Simulation summary

BaCuAsSe3 (P-3, no. 147)
functional: r²SCAN+rVV10
volume: 28.1 Å3/atom